First-principles data

Calculations on the band of the bend of SiH bonded to three Si (2 modes per cell) at the reacting site before the step Si-H* + SiMe3(NMe2) → Si-SiMe3* + HNMe2 on Si(100)-(2×1), with one H on each dimer atom (1.2 nm² cell) with DFT-PBEsol (remark: not checked against measurements; rough, from few k-points) yield an integrated IR absorption intensity per cell, summed over both in-plane polarisations of 580 km/mol.